Computed values

| formula | symmetry | functional | result |
|---|---|---|---|
| ordered Ba$_{1.5}$Ca$_{0.5}$ReN$_{3}$ | P$\bar{3}$m1 | r²SCAN | Ba 5p orbital occupancy per atom 6.0; occupied Ba 5p band centre relative to the VBM -12.60 eV; Re 5d orbital occupancy per atom 4.7; occupied Re 5d band centre relative to the VBM -3.51 eV; N 2p orbital occupancy per atom 4.3; occupied N 2p band centre relative to the VBM -2.67 eV |
| Li$_{3}$Pb$_{2}$PaSe$_{6}$ | C2/m | r2SCAN+rVV10 | Pb 6s orbital occupancy per atom 1.9; occupied Pb 6s band centre relative to the VBM -6.85 eV; Pb 6p orbital occupancy per atom 1.6; Pa 6d orbital occupancy per atom 2.8; Pa 5f orbital occupancy per atom 1.7; occupied Pa 5f band centre relative to the VBM -1.35 eV |